Crystal; Space group; Theory; Remark; Result
ordered SnTe0.5Se0.5; #187; r2SCAN; -; ΔHf -0.26 eV per atom
ordered Sc0.625Ga0.375N; #21; PBEsol; doubtful; electron effective mass m* 0.38 mₑ
Sc3Cu2Hg; #123; HSE06; -; N(E) within ~0.2 eV of EF 0.474 states/eV per atom
HgBe2Te3; #44; PBEsol; -; "transverse sound velocity vt of the polycrystalline aggregate 2.090 km/s; elastic Debye temperature θD 235.1 K"
Fe4PtNi3; #12; EAM (force field); without LO-TO splitting; ω_max(Γ) 290 cm-1
NiAs-type platinum monobismuthide; -; WC; -; "N(E) within ~0.2 eV of EF 0.482 states/eV per atom; ⟨vF⟩ 8.735 10⁵ m/s"
CoPd7Si2; #139; PBEsol; -; volume 14.6 Å^3/atom
ordered Ge0.5Sn0.5Pb3C3; #160; optB88-vdW; -; volume 21.6 Å^3/atom